Calculated properties

CsCl-type CoSi, substitutional Fe impurity at the Si site (FeSi), sublattice concentration 1/16
functional: PET-OMat-S (machine-learned potential)
substitutional energy: -0.01 eV

Ca₄AuBi₃ in P4/mmm, substitutional Ag impurity at the Au site (AgAu), sublattice concentration 1/4
functional: PBEsol
substitutional energy: 0.83 eV

AgFeS2 in I-42d, Cu substituting for Ag, 1 in 16
functional: PBEsol
substitutional energy: -0.36 eV

Sr₂Pd₃InGe₄ in C222, substitutional Sb impurity at the Ge site (SbGe) (site 2 of 3), sublattice concentration 1/12
functional: MS0
remark: doubtful: it includes the strain energy of another functional's geometry
substitutional energy: -0.04 eV

In₂GaP₃ in Pmn2₁, substitutional Ge impurity at the Ga site (GeGa), sublattice concentration 1/4
functional: MACE-MPA-0 (machine-learned potential)
substitutional energy: 1.24 eV

Heusler ScPd₂Sn, substitutional Ti impurity at the Sc site (TiSc), sublattice concentration 1/8
functional: SevenNet-l3i5 (machine-learned potential)
substitutional energy: 0.88 eV

CeFe2P2 in I4/mmm, La substituting for Ce, 1 in 5
functional: mBEEF
remark: doubtful: it includes the strain energy of another functional's geometry
substitutional energy: 0.15 eV

zinc-blende BeSe, substitutional Pt impurity at the Be site (PtBe), sublattice concentration 1/27
functional: r2SCAN
remark: doubtful
substitutional energy: 3.46 eV

Mg2PbMnO6 in R3, Li substituting for Mg (site 1 of 2), 1 in 8
functional: PBEsol
substitutional energy: 2.97 eV

GdVO4 in I41/amd, Ba substituting for Gd, 1 in 6
functional: BEEF-vdW
remark: doubtful: it includes the strain energy of another functional's geometry
substitutional energy: 4.70 eV

PtAg₃ in Pm3̄m, substitutional Cu impurity at the Ag site (CuAg), sublattice concentration 1/24
functional: r2SCAN
substitutional energy: 0.17 eV

beta-SeO2 in Pmc21, Cd substituting for Se (site 1 of 2), 1 in 16
functional: HSE06+D3(BJ)
remark: doubtful: it includes the strain energy of another functional's geometry
substitutional energy: 0.30 eV